[r²SCAN] infinite-layer CuSrO2 in No. 123, barium incorporated on the strontium sublattice (Ba_Sr), on 1 of 8 sublattice sites: cell parameter a = 3.915 angstrom, lattice constant c = 3.499 angstrom, average distance from the impurity site to the 8 nearest atoms = 2.701 angstrom, change in average atomic volume = 1.925 %
[r²SCAN+rVV10] PdPtZr6 in No. 200: density of states N(E) averaged over approximately EF ± 0.4 eV = 1.047 states/eV per atom
[SOGGA] In2ZnPd3 in No. 123, platinum incorporated on the palladium sublattice (Pt_Pd) (next to 4 In, 6 Pd and 4 Zn), on 1 of 12 sublattice sites (remark: doubtful: it includes the strain energy of another functional's geometry): substitution energy E_sub = 0.13 eV
[LDA] hexagonal Pd2Ge, lead incorporated on the palladium sublattice (Pb_Pd) (11-fold site), 5.56% Pb substitution: density of states N(E) averaged over approximately EF ± 0.4 eV = 0.261 states/eV per atom